Relaxed structures from a DFT study of interstitial O in amorphous In-Ga-Zn oxide (In:Ga:Zn = 1:3:2)

They can include metastable forms and reference structures, such as a clean host or a free molecule. Learned potentials proposed many of the starting structures, and made any amorphous part.

A periodic cell (Ga36In12O97Zn24, charge -1, net moment 1 μB), relaxed in HSE06:
169
Lattice="12.808 0 0 0 12.808 0 0 0 12.808" pbc="T T T"
Ga 4.9 7.871 0.005
Zn 3.192 10.634 0.001
O 1.572 9.682 0.225
Ga 4.823 4.816 0.314
Ga 1.843 7.867 0.279
O 10.556 1.675 0.406
O 0.59 2.996 0.363
O 7.93 12.681 0.411
O 10.346 7.783 0.781
O 4.785 9.555 0.783
Ga 8.174 10.937 0.832
In 1.564 1.017 0.876
O 9.929 4.42 0.872
O 7.772 2.455 1.113
O 5.198 0.318 1.17
O 5.107 6.463 1.205
O 12.102 10.617 1.403
O 2.667 12.033 1.448
In 10.993 12.45 1.368
O 5.324 3.562 1.527
Ga 6.936 0.856 1.584
O 7.945 7.015 1.642
Ga 9.881 2.711 1.848
Zn 9.624 6.069 1.837
O 2.342 7.64 2.04
Ga 0.479 3.569 2.145
O 9.547 10.924 2.068
O 0.093 0.256 2.236
Zn 0.982 11.202 2.173
In 10.842 9.204 2.288
O 7.096 10.476 2.258
O 2.051 2.54 2.358
Ga 6.416 6.756 2.533
Ga 4.101 12.472 2.518
Ga 5.44 9.703 2.564
Zn 6.993 3.473 2.849
O 10.088 0.837 2.856
O 11.648 3.013 2.862
O 0.692 5.193 2.884
In 3.921 3.056 2.963
O 12.316 7.949 2.985
Zn 2.445 6.002 3.174
Ga 1.255 8.412 3.313
O 7.083 0.717 3.376
O 8.84 3.044 3.428
O 5.844 8.186 3.485
O 4.496 10.976 3.468
O 10.016 5.904 3.723
O 3.831 1 3.778
O 3.886 4.979 3.769
O 6.864 5.484 3.843
O 1.338 10.159 3.751
Ga 8.309 10.589 3.753
O 9.535 9.179 3.939
In 12.028 1.091 3.955
In 12.179 6.226 4.213
Ga 8.775 1.133 4.251
O 5.597 3.067 4.28
Zn 10.454 3.758 4.469
O 1.614 7.182 4.66
Ga 8.468 5.769 4.836
Zn 5.83 1.256 4.935
O 8.877 12.039 4.901
O 12.101 11.982 4.922
O 0.93 1.828 4.992
Ga 5.285 4.822 5.063
Ga 2.532 1.001 5.151
O 7.04 10.31 5.16
O 10.487 1.802 5.294
Ga 0.794 11.031 5.298
O 2.348 12.015 5.488
O 11.94 4.636 5.575
Ga 9.799 8.455 5.584
Zn 6.205 8.569 5.587
O 4.238 8.875 5.588
In 4.126 10.86 5.644
O 11.447 7.653 5.677
O 7.683 1.298 5.893
O 9.165 4.452 5.874
O 8.313 7.352 5.862
Zn 10.537 11.643 5.953
Zn 0.41 3.299 6.125
Ga 7.306 11.954 6.139
O 5.447 12.454 6.102
In 3 7.323 6.251
O 6.559 4.519 6.393
O 4.364 5.771 6.425
O 3.602 1.611 6.549
Zn 7.832 3.117 6.661
O 0.578 9.929 6.723
O 9.952 9.921 6.709
Ga 12.595 8.27 6.929
Ga 10.57 1.735 7.107
Zn 10.575 4.978 7.138
O 1.847 3.887 7.252
O 1.079 7.046 7.365
O 6.428 8.032 7.539
O 10.567 12.796 7.585
O 12.229 2.381 7.707
Ga 4.114 0.176 7.761
O 9.907 6.591 7.94
Ga 8.091 7.212 7.919
O 3.721 11.209 7.884
O 7.665 11.406 7.888
Ga 2.873 2.641 7.999
O 9.481 2.91 7.99
In 5.585 5.03 8.125
Zn 1.02 5.293 8.188
O 3.391 8.013 8.157
Ga 9.069 10.299 8.271
O 11.994 4.506 8.486
O 11.96 8.706 8.61
Zn 0.345 10.366 8.721
O 6.891 3.195 8.819
Ga 5.068 7.99 8.778
O 5.443 0.655 8.904
O 2.703 1.009 8.852
O 4.222 3.513 8.925
O 7.374 5.927 9.034
O 8.882 8.641 9.097
Ga 10.568 7.696 9.235
Zn 1.765 7.833 9.2
Ga 11.127 12.651 9.345
O 0.054 12.106 9.415
Ga 8.48 2.574 9.472
Zn 6.958 12.36 9.469
Ga 5.483 2.34 9.606
Ga 12.066 2.945 9.55
Ga 3.466 10.421 9.556
O 10.011 11.134 9.649
O 4.982 6.35 9.754
O 1.806 9.655 9.762
O 4.986 9.425 9.91
O 8.356 0.814 9.971
O 1.52 5.996 9.96
O 11.037 1.489 10.231
O 0.835 2.544 10.439
In 1.563 0.422 10.494
O 11.143 6.868 10.745
Zn 3.333 5.96 10.752
Ga 6.886 6.161 10.808
Zn 12.742 5.659 11.036
O 11.444 4.145 11.14
O 3.331 11.619 11.064
O 8.749 3.177 11.219
Zn 6.399 9.811 11.189
O 6.29 11.683 11.169
O 5.753 1.984 11.367
Ga 10.015 10.47 11.364
O 11.575 9.55 11.549
O 8.637 6.125 11.582
In 4.781 0.227 11.838
In 9.167 0.941 11.838
Zn 2.144 3.209 11.803
Ga 9.741 4.664 11.836
O 6.141 4.824 11.834
O 6.46 7.86 11.755
O 2.897 1.38 12.038
O 3.309 7.558 11.991
Zn 11.948 2.398 12.09
O 3.245 4.68 12.223
Ga 11.586 7.854 12.238
O 8.466 9.777 12.194
O 10.338 12.033 12.206
O 0.5 12.672 12.22
Zn 6.994 3.166 12.304
Zn 0.118 10.772 12.303
O 0.346 6.965 12.54
Zn 8.385 7.737 12.724

A periodic cell (Ga36In12O97Zn24, charge -2), relaxed in r2SCAN:
169
Lattice="12.808 0 0 0 12.808 0 0 0 12.808" pbc="T T T"
Ga 4.899 7.886 0.002
O 1.586 9.692 0.247
O 0.557 2.94 0.327
Ga 4.802 4.822 0.312
Ga 1.827 7.861 0.256
O 10.571 1.698 0.408
O 7.9 12.657 0.439
In 1.555 1.016 0.846
O 10.347 7.762 0.779
O 4.788 9.571 0.786
Ga 8.167 10.913 0.846
O 9.779 4.426 0.982
O 7.767 2.423 1.123
O 5.18 0.336 1.17
O 5.111 6.469 1.2
In 11.006 12.46 1.346
O 12.103 10.609 1.39
O 2.668 12.027 1.432
O 5.347 3.569 1.517
Ga 6.917 0.84 1.618
O 7.95 7.099 1.678
Ga 9.886 2.708 1.882
Zn 9.598 6.102 1.909
O 2.352 7.634 2.022
Ga 0.467 3.565 2.099
O 9.548 10.924 2.075
Zn 0.994 11.175 2.141
O 0.107 0.242 2.234
O 2.061 2.559 2.311
In 10.84 9.194 2.288
O 7.084 10.466 2.276
Ga 6.417 6.759 2.537
Ga 4.09 12.469 2.517
Ga 5.426 9.693 2.576
O 10.072 0.839 2.842
Zn 7.007 3.487 2.847
O 11.644 3.028 2.874
O 0.694 5.184 2.861
In 3.925 3.055 2.954
O 12.311 7.916 2.968
Zn 2.446 5.99 3.144
Ga 1.246 8.396 3.294
O 7.068 0.691 3.41
O 8.825 3.035 3.478
O 5.82 8.174 3.504
O 4.48 10.972 3.474
O 3.906 5.001 3.745
O 1.34 10.147 3.741
O 3.844 1.002 3.777
O 6.873 5.468 3.827
O 10.004 5.897 3.786
Ga 8.302 10.584 3.767
In 12.036 1.095 3.946
O 9.52 9.164 3.944
In 12.196 6.195 4.245
Ga 8.775 1.135 4.27
O 5.601 3.071 4.286
Zn 10.459 3.761 4.529
O 1.605 7.157 4.641
O 0.962 1.856 4.928
Ga 8.446 5.723 4.907
O 8.878 12.034 4.909
O 12.091 11.977 4.92
Zn 5.818 1.268 4.955
Ga 5.294 4.83 5.052
Ga 2.541 1.01 5.151
O 7.017 10.314 5.172
O 10.472 1.775 5.278
Ga 0.795 11.031 5.287
O 2.349 12.02 5.478
O 11.96 4.611 5.638
Ga 9.785 8.415 5.585
Zn 6.214 8.547 5.585
O 4.239 8.852 5.577
O 11.459 7.67 5.656
In 4.126 10.844 5.652
O 7.673 1.297 5.924
O 8.255 7.357 5.85
O 9.202 4.443 5.954
Zn 10.537 11.605 5.952
Ga 7.305 11.97 6.15
O 5.437 12.463 6.111
Zn 0.398 3.229 6.177
In 2.982 7.318 6.256
O 6.614 4.573 6.365
O 4.354 5.754 6.424
O 3.627 1.629 6.538
Zn 7.857 3.114 6.713
O 0.59 9.942 6.727
O 9.935 9.893 6.704
Ga 12.591 8.285 6.924
Ga 10.639 1.657 7.088
O 1.852 3.882 7.272
Zn 10.633 4.907 7.305
O 1.079 7.064 7.351
O 6.398 8.009 7.542
O 12.34 2.112 7.595
O 10.45 12.724 7.595
Ga 4.155 0.177 7.746
O 9.896 6.625 7.885
Ga 8.076 7.214 7.917
O 3.728 11.207 7.877
O 7.637 11.392 7.895
Ga 2.9 2.647 8.011
O 9.618 2.908 8.002
In 5.602 5.058 8.108
Zn 0.973 5.304 8.16
O 3.376 8.058 8.163
Ga 9.064 10.309 8.268
O 11.948 8.726 8.602
O 12.023 4.662 8.734
Zn 0.308 10.376 8.732
O 7.008 3.155 8.757
Ga 5.051 8.001 8.797
O 5.496 0.644 8.889
O 2.755 1.003 8.853
O 4.301 3.502 8.897
O 7.387 5.913 9.046
O 8.839 8.65 9.097
Ga 10.538 7.718 9.208
Zn 1.754 7.842 9.223
Ga 12.204 2.895 9.279
O 0.019 12.115 9.41
Ga 11.085 12.678 9.352
Ga 8.607 2.569 9.484
Ga 3.452 10.42 9.547
Zn 7.006 12.363 9.485
Ga 5.581 2.338 9.571
O 10.011 11.116 9.654
O 4.973 6.358 9.765
O 1.78 9.671 9.772
O 1.533 6.027 9.94
O 4.982 9.44 9.927
O 8.438 0.794 9.969
O 11.091 1.569 10.169
O 0.872 2.567 10.372
In 1.554 0.429 10.468
O 11.067 6.913 10.729
Zn 12.602 5.617 10.766
Zn 3.304 5.973 10.756
Ga 6.867 6.168 10.817
O 3.329 11.621 11.054
Zn 6.412 9.822 11.193
O 6.309 11.694 11.173
O 5.814 1.976 11.341
O 8.731 3.176 11.251
O 11.385 4.241 11.358
Ga 10.023 10.471 11.373
O 8.588 6.127 11.631
O 11.583 9.55 11.559
In 4.773 0.247 11.817
Zn 2.1 3.241 11.781
O 6.107 4.81 11.813
O 6.458 7.877 11.753
In 9.108 0.972 11.905
Ga 9.702 4.682 11.933
O 2.902 1.405 12.01
Zn 11.893 2.459 11.971
O 3.314 7.581 11.976
O 3.215 4.694 12.237
Ga 11.598 7.83 12.229
O 8.465 9.771 12.195
O 10.325 12.057 12.187
O 0.51 12.64 12.202
Zn 6.981 3.181 12.338
Zn 0.136 10.754 12.279
O 0.364 6.965 12.466
Zn 8.399 7.749 12.731
Zn 3.205 10.639 12.792

A periodic cell (Ga36In12O97Zn24, charge -2), relaxed in HSE06:
169
Lattice="12.808 0 0 0 12.808 0 0 0 12.808" pbc="T T T"
Ga 4.9 7.884 0.015
O 0.553 2.935 0.343
Ga 4.802 4.83 0.314
Ga 1.821 7.861 0.264
O 1.588 9.69 0.252
O 10.568 1.7 0.408
O 7.892 12.644 0.439
In 1.542 1.01 0.848
O 10.349 7.768 0.786
O 4.793 9.567 0.792
Ga 8.181 10.91 0.855
O 9.767 4.419 0.993
O 7.731 2.413 1.104
O 5.174 0.324 1.159
O 5.122 6.47 1.207
O 12.099 10.606 1.404
O 2.66 12.034 1.44
In 11.007 12.452 1.357
O 5.324 3.575 1.516
Ga 6.906 0.831 1.606
O 7.947 7.094 1.685
Ga 9.915 2.709 1.888
Zn 9.598 6.101 1.913
O 2.324 7.62 2.029
Ga 0.471 3.558 2.112
O 9.556 10.914 2.078
Zn 0.992 11.175 2.149
O 0.098 0.242 2.231
O 2.065 2.557 2.303
In 10.845 9.19 2.289
O 7.099 10.456 2.279
Ga 4.085 12.474 2.511
Ga 6.418 6.764 2.55
Ga 5.435 9.702 2.576
O 10.087 0.83 2.842
Zn 7.005 3.466 2.834
O 11.649 3.017 2.876
In 3.921 3.053 2.948
O 0.678 5.171 2.887
O 12.296 7.911 2.997
Zn 2.429 5.983 3.166
Ga 1.232 8.385 3.303
O 7.074 0.691 3.393
O 8.831 3.017 3.46
O 5.816 8.182 3.501
O 4.49 10.982 3.465
O 1.321 10.135 3.741
O 3.833 1.004 3.768
O 3.886 4.975 3.757
O 6.87 5.478 3.845
O 10.005 5.885 3.79
Ga 8.31 10.575 3.771
In 12.038 1.092 3.944
O 9.536 9.166 3.946
Ga 8.778 1.127 4.257
O 5.598 3.065 4.264
In 12.18 6.185 4.256
Zn 10.441 3.747 4.546
O 1.613 7.162 4.651
Zn 5.832 1.264 4.937
O 0.963 1.854 4.915
Ga 8.453 5.728 4.906
O 8.88 12.031 4.897
O 12.101 11.986 4.921
Ga 5.288 4.82 5.046
Ga 2.535 1.003 5.142
O 7.034 10.315 5.174
O 10.478 1.766 5.274
Ga 0.793 11.029 5.281
O 2.346 12.014 5.461
O 11.948 4.604 5.641
Ga 9.794 8.421 5.586
Zn 6.199 8.569 5.593
O 4.229 8.885 5.58
In 4.124 10.867 5.642
O 11.457 7.657 5.672
O 7.678 1.284 5.908
O 8.28 7.352 5.86
Zn 10.539 11.614 5.942
O 9.175 4.438 5.957
Ga 7.31 11.975 6.144
O 5.441 12.457 6.093
Zn 0.408 3.229 6.171
In 2.992 7.339 6.248
O 6.561 4.519 6.382
O 4.366 5.789 6.4
O 3.603 1.608 6.541
Zn 7.844 3.1 6.738
O 0.579 9.945 6.717
O 9.947 9.899 6.699
Ga 12.598 8.285 6.921
Ga 10.654 1.65 7.08
O 1.852 3.875 7.288
Zn 10.621 4.892 7.318
O 1.089 7.07 7.342
O 6.398 8.005 7.538
O 12.354 2.102 7.582
O 10.465 12.724 7.594
Ga 4.152 0.183 7.751
O 9.887 6.605 7.91
Ga 8.078 7.219 7.92
O 3.722 11.224 7.877
O 7.661 11.405 7.887
Ga 2.917 2.649 8.006
O 9.642 2.896 8.001
In 5.581 5.089 8.094
O 3.384 8.06 8.147
Zn 0.979 5.312 8.164
Ga 9.082 10.323 8.261
O 11.951 8.727 8.593
O 12.036 4.644 8.741
Zn 0.322 10.388 8.718
O 5.527 0.66 8.836
O 7.061 3.142 8.767
Ga 5.05 8.005 8.791
O 2.78 1.026 8.885
O 4.335 3.502 8.856
O 7.358 5.932 9.045
O 8.851 8.66 9.071
Ga 10.54 7.726 9.196
Zn 1.761 7.852 9.202
Ga 12.224 2.878 9.261
Ga 11.096 12.682 9.348
O 0.03 12.127 9.408
Ga 5.61 2.341 9.535
Ga 8.65 2.55 9.495
Ga 3.459 10.435 9.546
Zn 7.014 12.377 9.479
O 10.021 11.122 9.659
O 4.955 6.364 9.753
O 1.793 9.681 9.754
O 1.526 6.044 9.94
O 4.982 9.445 9.912
O 8.453 0.788 10.001
O 11.092 1.576 10.146
O 0.856 2.558 10.395
In 1.553 0.439 10.475
O 11.063 6.939 10.724
Zn 12.58 5.629 10.753
Zn 3.291 5.982 10.767
Ga 6.863 6.17 10.819
O 3.34 11.623 11.06
Zn 6.397 9.832 11.188
O 6.289 11.705 11.155
O 5.786 1.975 11.308
O 8.735 3.167 11.26
O 11.372 4.263 11.382
Ga 10.021 10.484 11.378
O 8.582 6.121 11.634
O 11.57 9.559 11.575
In 4.767 0.256 11.812
Zn 2.103 3.228 11.811
O 6.104 4.82 11.819
O 6.449 7.878 11.753
In 9.102 0.968 11.934
Ga 9.688 4.674 11.948
O 2.893 1.393 12.026
Zn 11.89 2.481 11.968
O 3.315 7.577 12
O 3.222 4.69 12.234
Ga 11.59 7.837 12.229
O 8.467 9.777 12.199
O 10.315 12.058 12.211
O 0.522 12.633 12.2
Zn 6.962 3.169 12.308
Zn 0.134 10.748 12.292
O 0.354 6.983 12.472
Zn 8.392 7.744 12.737
Zn 3.2 10.642 12.8
